compound & case & theory & d(Cu–C) of the breaking bond [Å] & MBO(Cu–C) for the breaking bond & d(H–N) of the breaking bond [Å] & MBO(H–N) for the breaking bond & length of the developing copper–nitrogen bond [Å] & Mayer bond index for the forming Cu-N bond \\
\hline
transition state of the gas-phase protolysis Cu(P(CH3)3)Cp + N2H4 → Cu(P(CH3)3)(NH2NH) + CpH & singlet reaction channel & ωB97X-D3(BJ) & 2.74 & 0.20 & 1.66 & 0.20 & 1.89 & 0.81 \\